Computed values

According to PBEsol + Boltzmann transport with a constant mean free path, Sn5La2 in Cmmm (r2SCAN-optimized geometry with lattice parameters a < c < b) (remark: not checked against measurements) has a transverse orbital magnetoresistance Δρ/ρ (averaged over three axes, with field times mean free path at 100 T nm) of 12 %, a transverse orbital magnetoresistance Δρ/ρ (averaged over three axes, with field times mean free path at 1000 T nm) of 190 %, a longitudinal orbital magnetoresistance Δρ/ρ (averaged over three axes, with field times mean free path at 100 T nm) of 5.7 % and a longitudinal orbital magnetoresistance Δρ/ρ (averaged over three axes, with field times mean free path at 1000 T nm) of 51 %.